Computed values

- hexagonal TiMoTe$_4$ (P$\bar{6}$m2), vanadium dopant on a Mo site, 1 out of 4: DFT (LDA) DOS within ~0.4 eV of E$_F$ 0.576 states/eV per atom
- monoclinic In$_5$PAs$_4$ (Cm), Te dopant on an As site (TeAs) (site 1 of 4), 1 out of 12: DFT-PBEsol calculated E$_{LUMO}$ − E$_{HOMO}$ 0.000 eV
- rhombohedral ZrTiN$_2$ (R$\bar{3}$m), Mo dopant on a Ti site (MoTi), 1 out of 7: PET-MAD-S 1.6 (machine-learned potential) substitution energy 3.2 eV
- CdI2-type MgBr$_2$ (P$\bar{3}$m1), Se dopant on a Br site (SeBr), -0.5% (0001) epitaxial strain, dopant fraction 1/18: vdW-DF-cx total spin magnetic moment of the cell 1 μ_B, largest local spin magnetic moment μ$_{spin}$ 0.714 μ_B
- Ga3As2Sb (P3m1), (11-20) surface, 4.2 Å film: AM05 conduction band minimum below the vacuum level 3.6 eV
- tetragonal Sn$_2$SeS (P4/mmm): WC calculated band gap E$_g$ 0.0 eV
- PtSe2, sheet: DFT-r2SCAN (remark: doubtful: the k-points may have missed a band edge, or a crossing of bands) conduction band minimum below the vacuum level 4.4 eV
- monoclinic Ge$_3$TiO$_8$ (C2/m), Bi dopant on a Ge site (BiGe) (site 1 of 2), 11.1% Bi doping: BLYP (remark: doubtful) total spin magnetic moment of the cell 0.333 μ_B, largest local spin magnetic moment μ$_{spin}$ 0.063 μ_B